Simulation summary

lime (CaO) by diffusion Monte Carlo on cohesion (with LDA's fixed nodes) → atomisation energy per atom calculated with diffusion QMC 5.49 eV/atom [experiment: cohesive energy 5.5 eV per atom (from formation heats)]
Ca(BrO3)2 (P-3) by diffusion Monte Carlo on cohesion (with LDA's fixed nodes) → atomisation energy per atom calculated with diffusion QMC 2.93 eV/atom
Be13C5N2 (I-4m2) by diffusion Monte Carlo on cohesion (with LDA's fixed nodes) → atomisation energy per atom calculated with diffusion QMC 5.02 eV/atom
Ca4P2Te (I-42d) by diffusion Monte Carlo on cohesion (with LDA's fixed nodes) → atomisation energy per atom calculated with diffusion QMC 3.79 eV/atom
Y3ScO6 (R3) by diffusion Monte Carlo on cohesion (with LDA's fixed nodes) → atomisation energy per atom calculated with diffusion QMC 7.21 eV/atom
TeSeO4 (Cc) by diffusion Monte Carlo on cohesion (with LDA's fixed nodes) → atomisation energy per atom calculated with diffusion QMC 3.42 eV/atom
wurtzite BP (P6_3mc) by diffusion Monte Carlo on cohesion (with LDA's fixed nodes) → atomisation energy per atom calculated with diffusion QMC 5.19 eV/atom [experiment: BP (F-43m): cohesive energy 4.97 eV per atom (four-coordinate structure)]
CsAlSe2 (C2/c) by diffusion Monte Carlo on cohesion (with LDA's fixed nodes) → atomisation energy per atom calculated with diffusion QMC 3.79 eV/atom
TeO2 (Pbcn) by diffusion Monte Carlo on cohesion (with LDA's fixed nodes) → atomisation energy per atom calculated with diffusion QMC 3.45 eV/atom [experiment: TeO2 (P41212): cohesive energy 3.57 eV per atom (heats of formation)]
Sc2O3 (R-3c) by diffusion Monte Carlo on cohesion (with LDA's fixed nodes) → atomisation energy per atom calculated with diffusion QMC 7.02 eV/atom [experiment: Sc2O3 (Ia-3): cohesive energy 7.07 eV per atom (heats of formation)]
NaBa2BrO6 (Fm-3m) by diffusion Monte Carlo on cohesion (with LDA's fixed nodes) → atomisation energy per atom calculated with diffusion QMC 3.65 eV/atom
Ca3AsN (Pm-3m) by diffusion Monte Carlo on cohesion (with LDA's fixed nodes) → atomisation energy per atom calculated with diffusion QMC 3.89 eV/atom